DFT results

DFT-r2SCAN run on Ba2Mn2PuN6 (No. 166) finished: number of 5f electrons per plutonium atom in filled states = 5.1, normalized first moment of the occupied Pu 5f projected density of states about EF = -1.26 eV, number of 2p electrons per nitrogen atom in filled states = 4.0, normalized first moment of the occupied N 2p projected density of states about EF = -3.48 eV
r2SCAN+rVV10 run on Pb4Bi2Te7 (No. 166) finished: number of 6s electrons per lead atom in filled states = 1.9, occupied Pb 6s band center relative to the valence band maximum = -7.67 eV, number of 6p electrons per lead atom in filled states = 1.8, number of 6s electrons per bismuth atom in filled states = 2.0, occupied Bi 6s band center relative to the valence band maximum = -10.88 eV, number of 6p electrons per bismuth atom in filled states = 2.6
DFT-r2SCAN run on CaSi(PO4)2 (No. 147) finished: number of 3p electrons per silicon atom in filled states = 1.0, occupied Si 3p band center relative to the valence band maximum = -7.44 eV, number of 3p electrons per phosphorus atom in filled states = 1.1, occupied P 3p band center relative to the valence band maximum = -5.59 eV, number of 2p electrons per oxygen atom in filled states = 5.1, occupied O 2p band center relative to the valence band maximum = -3.12 eV
DFT-r2SCAN run on Fe2NiRh (No. 65) finished: number of 3d electrons per iron atom in filled states = 6.5, normalized first moment of the occupied Fe 3d projected density of states about EF = -3.53 eV, number of 3d electrons per nickel atom in filled states = 8.8, normalized first moment of the occupied Ni 3d projected density of states about EF = -2.42 eV, number of 4d electrons per rhodium atom in filled states = 8.4, normalized first moment of the occupied Rh 4d projected density of states about EF = -3.13 eV
DFT-r2SCAN run on Pd5CuAu6 (No. 65) finished: number of 4d electrons per palladium atom in filled states = 9.4, normalized first moment of the occupied Pd 4d projected density of states about EF = -2.08 eV, number of 3d electrons per copper atom in filled states = 9.8, normalized first moment of the occupied Cu 3d projected density of states about EF = -2.04 eV, number of 5d electrons per gold atom in filled states = 9.7, normalized first moment of the occupied Au 5d projected density of states about EF = -3.84 eV
r2SCAN+U run on PbNi3(P2O7)2 (No. 14) finished: number of 3p electrons per phosphorus atom in filled states = 1.1, occupied P 3p band center relative to the valence band maximum = -5.67 eV, number of 2p electrons per oxygen atom in filled states = 5.1, occupied O 2p band center relative to the valence band maximum = -3.31 eV
DFT-r2SCAN run on Rb2Cu3AcF12 (No. 166) finished: number of 4p electrons per rubidium atom in filled states = 6.0, normalized first moment of the occupied Rb 4p projected density of states about EF = -9.25 eV, number of 3d electrons per copper atom in filled states = 8.9, normalized first moment of the occupied Cu 3d projected density of states about EF = -3.18 eV, number of 6d electrons per actinium atom in filled states = 0.8, normalized first moment of the occupied Ac 6d projected density of states about EF = -4.64 eV
DFT-r2SCAN run on Ir2B3 (No. 12) finished: number of 5d electrons per iridium atom in filled states = 7.7, normalized first moment of the occupied Ir 5d projected density of states about EF = -4.70 eV, number of 2p electrons per boron atom in filled states = 2.4, normalized first moment of the occupied B 2p projected density of states about EF = -6.53 eV
r2SCAN+U+rVV10 run on CoSb2F8 (No. 12) finished: number of 3d electrons per cobalt atom in filled states = 7.1, occupied Co 3d band center relative to the valence band maximum = -2.29 eV, number of 5s electrons per antimony atom in filled states = 1.7, occupied Sb 5s band center relative to the valence band maximum = -5.69 eV, number of 5p electrons per antimony atom in filled states = 1.2, occupied Sb 5p band center relative to the valence band maximum = -4.21 eV
r2SCAN+U run on Sr2NpZrO6 (No. 12) finished: number of 2p electrons per oxygen atom in filled states = 5.0, occupied O 2p band center relative to the valence band maximum = -3.17 eV
r2SCAN+rVV10 run on VS4At (No. 2) finished: number of 3d electrons per vanadium atom in filled states = 3.9, normalized first moment of the occupied V 3d projected density of states about EF = -2.22 eV, number of 3p electrons per sulfur atom in filled states = 4.2, normalized first moment of the occupied S 3p projected density of states about EF = -3.82 eV, number of 6p electrons per astatine atom in filled states = 5.0, normalized first moment of the occupied At 6p projected density of states about EF = -2.11 eV
DFT-r2SCAN run on ScTi2Pd2In3 (No. 38) finished: number of 3d electrons per scandium atom in filled states = 1.8, normalized first moment of the occupied Sc 3d projected density of states about EF = -2.19 eV, number of 3d electrons per titanium atom in filled states = 2.8, normalized first moment of the occupied Ti 3d projected density of states about EF = -1.59 eV, number of 4d electrons per palladium atom in filled states = 9.2, normalized first moment of the occupied Pd 4d projected density of states about EF = -3.77 eV
DFT-r2SCAN run on Ca4InO5 (No. 87) finished: number of 5s electrons per indium atom in filled states = 1.2, normalized first moment of the occupied In 5s projected density of states about EF = -4.92 eV, number of 5p electrons per indium atom in filled states = 0.9, normalized first moment of the occupied In 5p projected density of states about EF = -5.10 eV, number of 2p electrons per oxygen atom in filled states = 5.3, normalized first moment of the occupied O 2p projected density of states about EF = -4.30 eV
DFT-r2SCAN run on SrRuRhSb2 (No. 119) finished: number of 4d electrons per ruthenium atom in filled states = 7.7, normalized first moment of the occupied Ru 4d projected density of states about EF = -2.43 eV, number of 4d electrons per rhodium atom in filled states = 8.5, normalized first moment of the occupied Rh 4d projected density of states about EF = -2.94 eV, number of 5s electrons per antimony atom in filled states = 1.6, normalized first moment of the occupied Sb 5s projected density of states about EF = -10.39 eV
DFT-r2SCAN run on CaLa2YRu (P4/mmm) finished: number of 5d electrons per lanthanum atom in filled states = 2.3, normalized first moment of the occupied La 5d projected density of states about EF = -1.61 eV, number of 4f electrons per lanthanum atom in filled states = 0.2, normalized first moment of the occupied La 4f projected density of states about EF = -1.55 eV, number of 4d electrons per yttrium atom in filled states = 1.8, normalized first moment of the occupied Y 4d projected density of states about EF = -1.47 eV
DFT-r2SCAN run on Ni2MnGe (No. 63) finished: number of 3d electrons per nickel atom in filled states = 8.9, normalized first moment of the occupied Ni 3d projected density of states about EF = -2.17 eV, number of 3d electrons per manganese atom in filled states = 5.6, normalized first moment of the occupied Mn 3d projected density of states about EF = -3.01 eV, number of 4s electrons per germanium atom in filled states = 1.5, normalized first moment of the occupied Ge 4s projected density of states about EF = -9.73 eV